Simulation summary

Within r²SCAN, a (112̄0) slab of YSb₃Te₆ [No. 160] is found to have a γ_surf of 0.45 J/m2.